Computed values

We ran r2SCAN on Na2O2 in P-62m (remark: signs depend on the cell's orientation) and found that its optical-phonon contribution to the Pockels tensor element r11 is 0.29 pm/V. When PdP2S6 in C2 is calculated with r2SCAN and r2SCAN+rVV10 (remark: signs depend on the cell's orientation), the optical-phonon contribution to the Pockels tensor element r61 is -0.11 pm/V, the optical-phonon contribution to the Pockels tensor element r12 is 0.08 pm/V, the optical-phonon contribution to the Pockels tensor element r22 is -0.03 pm/V, the optical-phonon contribution to the Pockels tensor element r32 is 0.14 pm/V, the optical-phonon contribution to the Pockels tensor element r43 is -0.02 pm/V and the optical-phonon contribution to the Pockels tensor element r52 is -0.01 pm/V. We ran r2SCAN and r2SCAN+rVV10 on Ba4BiAsO in I4mm (remark: signs depend on the cell's orientation) and found that its optical-phonon contribution to the Pockels tensor element r33 is -2.39 pm/V, its optical-phonon contribution to the Pockels tensor element r51 is 3.13 pm/V and its optical-phonon contribution to the Pockels tensor element r13 is 2.36 pm/V. When TmNiSb in F-43m is calculated with r2SCAN (remark: signs depend on the cell's orientation), the optical-phonon contribution to the Pockels tensor element r41 is -0.73 pm/V. When SrLaAlO4 in I4mm is calculated with r2SCAN (remark: signs depend on the cell's orientation), the optical-phonon contribution to the Pockels tensor element r33 is -3.44 pm/V, the optical-phonon contribution to the Pockels tensor element r13 is 0.70 pm/V and the optical-phonon contribution to the Pockels tensor element r51 is 0.54 pm/V. We ran r2SCAN on Pb2ZrTiO6 in P4mm (remark: signs depend on the cell's orientation) and found that its optical-phonon contribution to the Pockels tensor element r51 is 27.0 pm/V, its optical-phonon contribution to the Pockels tensor element r13 is 5.78 pm/V and its optical-phonon contribution to the Pockels tensor element r33 is 3.99 pm/V. When K2SnO2 in P212121 is calculated with r2SCAN (remark: signs depend on the cell's orientation), the optical-phonon contribution to the Pockels tensor element r63 is 0.04 pm/V, the optical-phonon contribution to the Pockels tensor element r52 is -0.42 pm/V and the optical-phonon contribution to the Pockels tensor element r41 is -0.67 pm/V. We ran r2SCAN on AgGaAl4S8 in P-42m (remark: signs depend on the cell's orientation) and found that its optical-phonon contribution to the Pockels tensor element r63 is 0.30 pm/V and its optical-phonon contribution to the Pockels tensor element r41 is 0.29 pm/V. When Li2SnSe3 in Cc is calculated with r2SCAN and r2SCAN+rVV10 (remark: signs depend on the cell's orientation), the optical-phonon contribution to the Pockels tensor element r33 is -1.17 pm/V, the optical-phonon contribution to the Pockels tensor element r11 is -1.10 pm/V, the optical-phonon contribution to the Pockels tensor element r53 is -1.01 pm/V, the optical-phonon contribution to the Pockels tensor element r13 is 0.87 pm/V, the optical-phonon contribution to the Pockels tensor element r21 is 0.72 pm/V and the optical-phonon contribution to the Pockels tensor element r42 is 0.03 pm/V. We ran r2SCAN on Sr3Mo2N6 in Imm2 (remark: signs depend on the cell's orientation) and found that its optical-phonon contribution to the Pockels tensor element r51 is 4.69 pm/V, its optical-phonon contribution to the Pockels tensor element r13 is 1.56 pm/V, its optical-phonon contribution to the Pockels tensor element r33 is 1.15 pm/V, its optical-phonon contribution to the Pockels tensor element r23 is 0.27 pm/V and its optical-phonon contribution to the Pockels tensor element r42 is 0.27 pm/V. When MgZnS2 in P-4m2 is calculated with r2SCAN (remark: signs depend on the cell's orientation), the optical-phonon contribution to the Pockels tensor element r13 is 0.15 pm/V and the optical-phonon contribution to the Pockels tensor element r51 is -0.11 pm/V. When Mg2TaN3 in Cmc21 is calculated with r2SCAN (remark: signs depend on the cell's orientation), the optical-phonon contribution to the Pockels tensor element r33 is 0.15 pm/V, the optical-phonon contribution to the Pockels tensor element r42 is 0.35 pm/V, the optical-phonon contribution to the Pockels tensor element r23 is 0.14 pm/V, the optical-phonon contribution to the Pockels tensor element r51 is -0.12 pm/V and the optical-phonon contribution to the Pockels tensor element r13 is -0.21 pm/V. We ran r2SCAN on Ca2AlRhO5 in Cmc21 (remark: signs depend on the cell's orientation) and found that its optical-phonon contribution to the Pockels tensor element r33 is 1.78 pm/V, its optical-phonon contribution to the Pockels tensor element r42 is -0.11 pm/V, its optical-phonon contribution to the Pockels tensor element r13 is 0.24 pm/V, its optical-phonon contribution to the Pockels tensor element r51 is -0.11 pm/V and its optical-phonon contribution to the Pockels tensor element r23 is 0.40 pm/V. When ordered Cd0.5Zn0.5Se0.5S0.5 in P3m1 is calculated with r2SCAN (remark: signs depend on the cell's orientation), the optical-phonon contribution to the Pockels tensor element r33 is 0.75 pm/V, the optical-phonon contribution to the Pockels tensor element r51 is -0.41 pm/V, the optical-phonon contribution to the Pockels tensor element r13 is -0.30 pm/V and the optical-phonon contribution to the Pockels tensor element r22 is -0.21 pm/V. We ran r2SCAN on SrCu2GeSe4 in Ama2 (remark: signs depend on the cell's orientation) and found that its optical-phonon contribution to the Pockels tensor element r33 is 0.14 pm/V, its optical-phonon contribution to the Pockels tensor element r51 is 0.40 pm/V, its optical-phonon contribution to the Pockels tensor element r13 is -0.25 pm/V, its optical-phonon contribution to the Pockels tensor element r42 is 0.63 pm/V and its optical-phonon contribution to the Pockels tensor element r23 is 0.95 pm/V. When LiBO2 (lithium metaborate) in I-42d is calculated with r2SCAN (remark: signs depend on the cell's orientation), the optical-phonon contribution to the Pockels tensor element r63 is 1.37 pm/V and the optical-phonon contribution to the Pockels tensor element r41 is 0.41 pm/V. We ran r2SCAN on ordered Cs0.5Li0.5NH2 in P6222 (remark: signs depend on the cell's orientation) and found that its optical-phonon contribution to the Pockels tensor element r41 is 0.94 pm/V. We ran r2SCAN and r2SCAN+rVV10 on YInSeS in P-6m2 (remark: signs depend on the cell's orientation) and found that its optical-phonon contribution to the Pockels tensor element r22 is -0.38 pm/V. When SrZnO2 (strontium zinc oxide) in P3121 is calculated with r2SCAN (remark: signs depend on the cell's orientation), the optical-phonon contribution to the Pockels tensor element r11 is -2.02 pm/V and the optical-phonon contribution to the Pockels tensor element r41 is 0.65 pm/V. We ran r2SCAN and r2SCAN+rVV10 on ordered Mg0.8Cd0.2Te in P3m1 (remark: signs depend on the cell's orientation) and found that its optical-phonon contribution to the Pockels tensor element r33 is -0.56 pm/V, its optical-phonon contribution to the Pockels tensor element r13 is -0.10 pm/V, its optical-phonon contribution to the Pockels tensor element r51 is -0.01 pm/V and its optical-phonon contribution to the Pockels tensor element r22 is 0.23 pm/V. When Bi2GeO5 in Cm is calculated with r2SCAN (remark: signs depend on the cell's orientation), the optical-phonon contribution to the Pockels tensor element r11 is -7.23 pm/V, the optical-phonon contribution to the Pockels tensor element r33 is -4.68 pm/V, the optical-phonon contribution to the Pockels tensor element r42 is -5.73 pm/V, the optical-phonon contribution to the Pockels tensor element r31 is 4.38 pm/V, the optical-phonon contribution to the Pockels tensor element r62 is 3.54 pm/V and the optical-phonon contribution to the Pockels tensor element r13 is 1.09 pm/V. When ordered AgGaTe1.5Se0.5 in C2 is calculated with r2SCAN and r2SCAN+rVV10 (remark: signs depend on the cell's orientation), the optical-phonon contribution to the Pockels tensor element r32 is -0.50 pm/V, the optical-phonon contribution to the Pockels tensor element r43 is -0.36 pm/V, the optical-phonon contribution to the Pockels tensor element r12 is 0.54 pm/V, the optical-phonon contribution to the Pockels tensor element r63 is -0.60 pm/V, the optical-phonon contribution to the Pockels tensor element r61 is 0.10 pm/V and the optical-phonon contribution to the Pockels tensor element r52 is -0.34 pm/V. When CaBr2·6H2O in P321 is calculated with r2SCAN and r2SCAN+rVV10 (remark: signs depend on the cell's orientation), the optical-phonon contribution to the Pockels tensor element r41 is 0.79 pm/V and the optical-phonon contribution to the Pockels tensor element r11 is -0.46 pm/V. We ran r2SCAN on Zr3Pd4Bi4 in I-42m (remark: signs depend on the cell's orientation) and found that its optical-phonon contribution to the Pockels tensor element r41 is -0.49 pm/V and its optical-phonon contribution to the Pockels tensor element r63 is -0.55 pm/V.